Relaxed structures from a DFT study of the gas-phase silylation Co(Me-amd)2 + Si2H6 → Co(Me-amd)(SiH3) + SiH3N(C(CH3)(NCH3))(CH3); Me-amd: N,N'-dimethylacetamidinate

They can include metastable forms and fragments. Learned potentials proposed many of the starting structures.

A free molecule (4 C, 1 Co, 12 H, 2 N and 1 Si atoms, quartet), relaxed in ωB97X-D3(BJ):
20
pbc="F F F"
Co -0.954 0.504 -1.076
C 0.289 -2.413 -0.143
H 1.364 -2.649 -0.244
H -0.087 -2.914 0.767
H -0.226 -2.865 -1.003
N 0.032 -0.991 -0.143
C 0.519 -0.146 0.754
C 1.416 -0.516 1.904
H 2.353 0.059 1.848
H 0.93 -0.254 2.856
H 1.657 -1.586 1.913
N 0.108 1.101 0.527
C 0.486 2.206 1.378
H 0.142 2.075 2.421
H 1.579 2.366 1.403
H 0.029 3.13 0.996
Si -2.177 0.693 -3.15
H -3.465 -0.075 -3.151
H -1.426 0.183 -4.342
H -2.571 2.092 -3.516

The products' complex (8 C, 1 Co, 24 H, 4 N and 2 Si atoms, quartet), relaxed in ωB97X-D3(BJ):
39
pbc="F F F"
Co 0.261 -0.176 0.574
C -1.08 -2.969 -2.6
H -1.572 -3.793 -2.07
H -1.545 -2.873 -3.595
H -0.018 -3.236 -2.715
N -1.227 -1.749 -1.81
C -0.644 -0.58 -2.199
C -0.159 -0.465 -3.617
H 0.672 -1.174 -3.757
H 0.208 0.541 -3.842
H -0.951 -0.732 -4.33
N -0.547 0.348 -1.297
C -0.174 1.713 -1.663
H -0.393 2.367 -0.81
H 0.906 1.798 -1.869
H -0.739 2.077 -2.535
C -1.354 0.682 3.341
H -0.879 0.389 4.297
H -1.889 1.635 3.517
H -2.116 -0.078 3.113
N -0.421 0.757 2.244
C 0.625 1.584 2.259
C 0.895 2.512 3.417
H 0.002 3.117 3.634
H 1.741 3.183 3.223
H 1.115 1.922 4.321
N 1.384 1.481 1.181
C 2.631 2.191 1.023
H 3.374 1.948 1.806
H 2.503 3.29 1.01
H 3.08 1.908 0.059
Si 1.332 -2.301 0.129
H 2.503 -2.751 0.954
H 1.876 -2.359 -1.283
H 0.422 -3.507 0.146
Si -2.22 -1.666 -0.357
H -3.266 -0.635 -0.56
H -1.505 -1.384 0.911
H -2.831 -3.013 -0.252
